DFT results

Within RPBE//rev-vdW-DF2, the reaction 12 HfCpCl3(g) + SiCl4(g) → Hf2Si(s) + 10 HfCl4(g) + 30 C2H2(g) (remark: this method missed its lab check, putting depositions too far uphill) is found to have a ΔEel for the reaction of 66.11 eV, a Gibbs free energy of reaction at 200 °C and 1 bar partial pressure of each gas of 41.61 eV, a Gibbs free energy of reaction at 300 °C and 1 bar partial pressure of each gas of 37.12 eV and a Gibbs free energy of reaction at 400 °C and 1 bar partial pressure of each gas of 32.62 eV.

Within r2SCAN ΔSCF on r2SCAN+rVV10 geometries, a C atom (in a molecule with no bond to the surface; bonded to 3 H and C; one of 6 alike) of intact adsorbed 2,2,6,6-tetramethyl-3,5-heptanedione (enol) on α-cristobalite SiO₂(101) with 4.9 Q³ silanols/nm² (surface coverage 0.61 nm⁻²) (remark: not checked against measurements) is found to have a core-level C 1s binding-energy shift (relative to C bonded to 3 H and C in gaseous Hthd, a mean over 6 such atoms) of -0.09 eV, an initial-state part of the C 1s shift (relative to C bonded to 3 H and C in gaseous Hthd, a mean over 6 such atoms) of 0.63 eV and a final-state (screening) part of the C 1s shift (relative to C bonded to 3 H and C in gaseous Hthd, a mean over 6 such atoms) of -0.72 eV.

An O atom (bonded to 3 Ga; 2.35 Å from the defect) at an O vacancy (charge +2; the missing O was bonded to 2 Ga and 1 Zn; nearest metals Ga at 2.0 Å, Zn at 2.1 Å, Zn at 2.7 Å, Ga at 3.2 Å and Ga at 3.2 Å) in amorphous In-Ga-Zn oxide (In:Ga:Zn = 2:3:1) was studied in r²SCAN (remark: such values missed their lab check; a learned potential made the glass; includes a lasting rearrangement of the glass), where its ¹⁷O QCC (C_Q) equals 6.20 MHz and its asymmetry parameter η of the electric field gradient tensor equals 0.24.

Within HSE06, Fe on Ga's site next to interstitial Be in wurtzite GaN (space group P63mc) (charge +1, spin 2, about Cs symmetry, nucleus: Ga with 4 N at 1.88 to 2.02 Å and 1 Be at 2.27 Å, 3.6 Å from the atom with the most spin, mean of 2 alike) is found to have a ⁶⁹Ga quadrupole coupling constant of 36.2 MHz, a ηQ of 0.77, a spin density integrated over the atom's Voronoi cell of 0.005 electrons, a s-projected spin magnetization within the atom's PAW sphere of 0.001 electrons, a Np↑ − Np↓ in the atom's PAW sphere of 0.002 electrons and a d-orbital spin population in the atom's PAW sphere of 0.001 electrons.

Within RPBE//r2SCAN+rVV10, the reaction O-H* + Sn(NMe2)4 → O-Sn(NMe2)3* + HNMe2 (first ligand exchange) on monoclinic ZrO₂(1̄11) hydroxylated to 4.5 bridging OH/nm² (computational cell spanning 1.33 nm^2) (remark: not checked against measurements) is found to have an E_rxn (non-interacting reactants to non-interacting products) of 0.31 eV, a reaction energy from separated reactants to separated products at the most favorable site found of -0.67 eV, a relative energy of the adsorbed product state before desorption (separated reactants = 0) of 0.94 eV and an E_des of the gas-phase product of -0.63 eV.

The reaction O-Ta(NtBu)(NEt2)2* + H2O → O-Ta(NtBu)(NEt2)(OH)* + HNEt2 (co-reactant's ligand exchange; following O-H* + Ta(NtBu)(NEt2)3 → O-Ta(NtBu)(NEt2)2* + HNEt2; the grafted Ta is bonded to one O and one OH of the surface) on hydroxylated hexagonal La2O3(0001), with 10.0 OH per nm² (1.20 nm² cell) was studied in r2SCAN+rVV10 (remark: not checked against measurements), where its binding energy before reaction (negative if bound) equals -0.85 eV, its reaction energy with both reactants and products at infinite separation equals -0.45 eV, its reaction energy at the most stable site found, from separated reactants to separated products equals -0.59 eV, its energy change from separated reactants to products still adsorbed on the surface equals -0.96 eV and its desorption energy of the gas-phase product equals 0.52 eV.

polar orthorhombic HfO₂ (space group Pca2_1) with 3.12% of the cations replaced by La and 1.56% of the anions replaced by H (zero stress, single Hf₃₁LaO₆₃H SQS, single domain, axis 1 ∥ long axis, axis 3 ∥ P (fluorite reference)) was studied in r²SCAN (remark: not checked against measurements), where its elastic tensor component C44 equals 95 GPa, its elastic tensor component C55 equals 89 GPa and its elastic tensor component C66 equals 129 GPa.

An O atom (bonded to 4 In; 3.58 Å from the defect) at an O vacancy holding one H (charge -1; as H on metal; the missing O was bonded to 4 In; nearest metals In at 1.8 Å, In at 2.1 Å, In at 2.5 Å, In at 2.5 Å and Ga at 3.4 Å) in amorphous multicomponent oxide with In, Ga and Zn cations in a mole ratio of 4:1:1 was studied in HSE06 on r2SCAN geometries (remark: such values missed their lab check; a learned potential made the glass; it may ionize in a larger cell; metals trap two of the electrons, and in HSE06 such forms are almost never as stable as charge +1), where its ¹⁷O QCC (C_Q) equals 2.11 MHz.

A substitutional strontium impurity at the hafnium site in m-hafnium dioxide (charge -1, spin 1/2, about C1 symmetry, nucleus: Hf with 7 O at 2.04 to 2.23 Å, 6.77 Å from the atom with the most spin) was studied in DD-PBE0 on HSE06 geometries (remark: this charge is never the stable one; the isotropic part lacks core polarization), where its Hf-177 isotropic HFCC equals 2.18 MHz and its ¹⁷⁷Hf dipolar HFC A_dip (A∥ = A_iso + 2A_dip) equals 0.24 MHz.

Within r2SCAN+rVV10, Hf₀.₅Zr₀.₅O₂:La,Gd (P21/c monoclinic), La on 6.25% and Gd on 6.25% of cation sites, compensating vacancies on 3.12% of O sites (zero pressure, one Hf₁₄Zr₁₄La₂Gd₂O₆₂ SQS) (remark: not checked against measurements) is found to have a mean optical dielectric constant of 4.67.

Within harmonic transition-state theory on optB88-vdW//rev-vdW-DF2, the reaction Ru(CH2CHCHCH2)(PhEt)* → Ru(PhEt)* + CH2CHCHCH2* on Ru(10-11) (PhEt: ethylbenzene) (remark: the same calculation in rev-vdW-DF2 missed its lab check on barriers) is found to have a log10 of the backward rate constant in site⁻¹ s⁻¹ at 300 °C and unit coverages of 10.4.

Within harmonic transition-state theory on r2SCAN+rVV10//rev-vdW-DF2, the elementary step Cu(hfac)(cod)* → Cu(cyclo[CCH₂CH₂CHCHCH₂CH₂CH])(hfac)* + H* on θ-CuAl₂(001) (Al termination) precovered with 1.6 CH₃CH(CH₂)CH₃/nm² (1.83 nm² cell, cod: 1,5-cyclooctadiene, hfac: hexafluoroacetylacetonate) (remark: the same calculation in rev-vdW-DF2 missed its lab check on clean surfaces' barriers; the surface itself rearranges; an adsorbed state may be short-lived; it may split as it lands; the layer has a lower arrangement that the search missed; the barrier may be too high, as the path starts above the reactants' lowest state; the barrier may be too low, as DFT didn't follow the whole path; may be too fast, as any rise to the separated fragments isn't counted) is found to have a log10(k1/s⁻¹), forward step, T = 200 °C of 1.5, a log10(k1/s⁻¹), forward step, T = 300 °C of 3.5 and a log10(k1/s⁻¹), forward step, T = 400 °C of 4.9.

Within HSE06 on r2SCAN+rVV10 geometries, h-BN-like ZnO with 8.33% Cd substitution on the cation sublattice, layers constrained to be planar (epitaxially strained to the (0001) plane of the wurtzite phase at -1% biaxial strain, single Zn₄₄Cd₄O₄₈ SQS) (remark: not checked against measurements) is found to have a valence band maximum relative to that of the wurtzite film, aligned at the anions of 0.07 eV and a conduction band minimum relative to that of the wurtzite film, aligned at the anions of 0.44 eV.

Within RPBE//rev-vdW-DF2, the reaction SiH2Cl2* → SiH2Cl* + Cl* on Si-terminated Mo3Si(110) precovered with 8.9 Si per nm² (1.35 nm² cell) (remark: the reactant is unbound in this method, so this means little) is found to have an activation energy from the adsorbed reactant of 0.74 eV.

Within DD-r2SCAN, a nitrogen–silicon defect pair (N(P)–Si(Ga)) in 3C-gallium(III) phosphide (most stable configuration of each charge state) (remark: the pair may not be bound; not checked against measurements) is found to have a minimum eigenvalue of the elastic dipole tensor P(q = +1), electron chemical potential at the VBM (positive for a defect that expands the host) of -15.3 eV, an intermediate principal value of the force dipole tensor (elastic dipole, positive for dilation of the crystal) in the +1 charge state, EF at the valence band top of -13.5 eV and a P1 in the +1 charge state for EF = Ev (elastic dipole principal values ordered P1 ≥ P2 ≥ P3, positive for dilatation of the crystal) of -13.5 eV.

An O atom (bonded to 3 In and 1 Ga; 3.21 Å from the defect) at an O vacancy holding one H (charge -1; as H on metal; the missing O was bonded to 4 In; nearest metals In at 2.0 Å, In at 2.1 Å, In at 2.3 Å, In at 2.4 Å and In at 3.8 Å) in a-In-Ga-O (cation ratio In:Ga = 1:1) was studied in LAK on r2SCAN geometries (remark: such values missed their lab check; a learned potential made the glass; it may ionize in a larger cell; metals trap two of the electrons, and in HSE06 such forms are almost never as stable as charge +1), where its ¹⁷O QCC (C_Q) equals 2.94 MHz.